Computed values

KNa2Li2Bi4 in I4mm by r²SCAN+rVV10 => magnetization M 0.00 μ_B/atom
LiMgAs in F-43m, no. 216 by at 0 K, r²SCAN+rVV10 => maximum r$_{ij}$^S 2.00 pm/V, clamped (n³r)_max 35.4 pm/V, highest ratio of constant-strain n³r to relative permittivity along the field 3.18 pm/V